Simulation summary

We ran PBEsol on YIn2Cu3O6 (space group No. 12) and found that its E_mix (ref. YCuO2 and InCuO2, both R-3m) is 22.56 meV atom⁻¹.